Calculated properties

- TaV3Mn2Os2 (I4mm): MACE-MPA-0 (machine-learned potential) G_VRH 98.72 GPa, Young's modulus (Voigt–Reuss–Hill average) 264.2 GPa, ω_max(Γ) of the simulation cell 298.7 cm^-1, enthalpy of mixing ΔH_mix from the P4/mmm end members Ta2MnOs and V2MnOs 32.45 meV atom⁻¹, Poisson's ratio (Voigt–Reuss–Hill average) 0.338, longitudinal sound velocity vl (polycrystalline) 5.644 km/s
- orthorhombic Sn2GeN4 (Imma): PET-MAD-S 1.6 (machine-learned potential) G_VRH 112.0 GPa, Young's modulus (Voigt–Reuss–Hill average) 281.8 GPa, ω_max(Γ) of the simulation cell 798.1 cm^-1, enthalpy of mixing ΔH_mix from the Fd-3m end members Ge3N4 and Sn3N4 55.51 meV atom⁻¹, Poisson's ratio (Voigt–Reuss–Hill average) 0.258, empirical-model Hv 16.91 GPa
- orthorhombic SrCdH4F8 (F222): SevenNet-l3i5 (machine-learned potential) G_VRH 16.72 GPa, Young's modulus (Voigt–Reuss–Hill average) 45.49 GPa, ω_max(Γ) of the simulation cell 1662 cm^-1, enthalpy of mixing ΔH_mix from the Fddd end members SrH2F4 and CdH2F4 -0.201 meV atom⁻¹, Poisson's ratio (Voigt–Reuss–Hill average) 0.360, longitudinal sound velocity vl (polycrystalline) 4.647 km/s
- cubic Zn6GeO8 (Fm-3m): MACE-MPA-0 (machine-learned potential) G_VRH 53.27 GPa, Young's modulus (Voigt–Reuss–Hill average) 142.8 GPa, single-crystal elastic constant C11 196.7 GPa, single-crystal elastic constant C12 126.2 GPa, single-crystal elastic constant C44 70.23 GPa, ω_max(Γ) of the simulation cell 550.3 cm^-1
- tetragonal Y4Ga2N (I4/mmm): PET-OMat-S (machine-learned potential) G_VRH 28.55 GPa, Young's modulus (Voigt–Reuss–Hill average) 75.65 GPa, single-crystal elastic constant C11 145.9 GPa, single-crystal elastic constant C12 34.28 GPa, single-crystal elastic constant C13 51.78 GPa, single-crystal elastic constant C33 90.42 GPa
- tetragonal Co4Ni5 (I4/mmm): EAM (force field) G_VRH 74.78 GPa, Young's modulus (Voigt–Reuss–Hill average) 197.0 GPa, single-crystal elastic constant C11 307.1 GPa, single-crystal elastic constant C12 78.02 GPa, single-crystal elastic constant C13 152.8 GPa, single-crystal elastic constant C33 232.6 GPa
- orthorhombic Co4NiAg3 (Cmmm): EAM (force field) G_VRH 46.15 GPa, Young's modulus (Voigt–Reuss–Hill average) 125.6 GPa, ω_max(Γ) of the simulation cell 246.3 cm^-1, Poisson's ratio (Voigt–Reuss–Hill average) 0.361, longitudinal sound velocity vl (polycrystalline) 4.744 km/s, polycrystalline transverse sound velocity 2.215 km/s
- Co2Ag2Cu3 (C2/m): EAM (force field) (remark: doubtful: it relaxed to a cell whose proportions differ from the given one's by over 8%) G_VRH 25.05 GPa, Young's modulus (Voigt–Reuss–Hill average) 70.39 GPa, Poisson's ratio (Voigt–Reuss–Hill average) 0.405, longitudinal sound velocity vl (polycrystalline) 4.129 km/s, polycrystalline transverse sound velocity 1.649 km/s, Debye temperature ΘD from the average sound velocity 233.6 K
- orthorhombic Ba2Na2SeSF2 (Imma): PET-MAD-S 1.6 (machine-learned potential) G_VRH 22.16 GPa, Young's modulus (Voigt–Reuss–Hill average) 56.19 GPa, ω_max(Γ) of the simulation cell 315.9 cm^-1, enthalpy of mixing ΔH_mix from the P4/nmm end members BaNaSeF and BaNaSF 3.102 meV atom⁻¹, Poisson's ratio (Voigt–Reuss–Hill average) 0.268, longitudinal sound velocity vl (polycrystalline) 4.104 km/s
- hexagonal FeCo7 (P-6m2): PET-OMat-S (machine-learned potential) G_VRH 83.85 GPa, Young's modulus (Voigt–Reuss–Hill average) 206.4 GPa, single-crystal elastic constant C11 265.6 GPa, single-crystal elastic constant C12 102.0 GPa, single-crystal elastic constant C13 42.62 GPa, single-crystal elastic constant C33 252.3 GPa
- BaSrCrNbO6 (F-43m): MACE-MPA-0 (machine-learned potential) (remark: not the ground state) G_VRH 88.11 GPa, Young's modulus (Voigt–Reuss–Hill average) 222.9 GPa, ω_max(Γ) of the simulation cell 780.5 cm^-1, Poisson's ratio (Voigt–Reuss–Hill average) 0.265, longitudinal sound velocity vl (polycrystalline) 6.884 km/s, polycrystalline transverse sound velocity 3.892 km/s
- triclinic Sc2AsPS8 (P1): PET-OMAD-S+D3(BJ) (machine-learned potential) G_VRH 19.70 GPa, Young's modulus (Voigt–Reuss–Hill average) 48.71 GPa, ω_max(Γ) of the simulation cell 588.9 cm^-1, enthalpy of mixing ΔH_mix from the P-1 end members ScPS4 and ScAsS4 2.468 meV atom⁻¹, Poisson's ratio (Voigt–Reuss–Hill average) 0.236
- monoclinic Ru3Cu2Al5 (P2/m): PET-OMat-S (machine-learned potential) G_VRH 90.35 GPa, Young's modulus (Voigt–Reuss–Hill average) 228.5 GPa, ω_max(Γ) of the simulation cell 401.7 cm^-1, Poisson's ratio (Voigt–Reuss–Hill average) 0.265, longitudinal sound velocity vl (polycrystalline) 6.352 km/s, polycrystalline transverse sound velocity 3.594 km/s
- monoclinic Cd4Te2SSe (Cm): Stillinger-Weber (force field) G_VRH 25.12 GPa, Young's modulus (Voigt–Reuss–Hill average) 64.20 GPa, ω_max(Γ) of the simulation cell 346.6 cm^-1, enthalpy of mixing ΔH_mix from the Cm end members Cd4S3Se and Cd4Te3Se 20.48 meV atom⁻¹, Poisson's ratio (Voigt–Reuss–Hill average) 0.278, longitudinal sound velocity vl (polycrystalline) 3.797 km/s
- S (P3221): PET-OMAD-S+D3(BJ) (machine-learned potential) (remark: doubtful: it relaxed to a cell whose proportions differ from the given one's by over 8%) G_VRH 12.79 GPa, Young's modulus (Voigt–Reuss–Hill average) 33.28 GPa, Poisson's ratio (Voigt–Reuss–Hill average) 0.301, longitudinal sound velocity vl (polycrystalline) 4.137 km/s, polycrystalline transverse sound velocity 2.209 km/s, Debye temperature ΘD from the average sound velocity 269.3 K; vs experimental value: S (Fddd): Young's modulus = 19.5 GPa; S (amorphous, glassy): Poisson's ratio = 0.379 (273 K); S (orthorhombic, Fddd): shear modulus = 5.3 GPa (single crystal, 298 K, isotropic average); S (α, Fddd): Debye temperature = 250 K
- triclinic SnPbSi8Ge8C2 (P1): PET-OMat-S (machine-learned potential) G_VRH 44.78 GPa, Young's modulus (Voigt–Reuss–Hill average) 111.7 GPa, ω_max(Γ) of the simulation cell 676.9 cm^-1, enthalpy of mixing ΔH_mix from the Cm end members SnSi4Ge4C and PbSi4Ge4C 0.925 meV atom⁻¹, Poisson's ratio (Voigt–Reuss–Hill average) 0.247, longitudinal sound velocity vl (polycrystalline) 5.347 km/s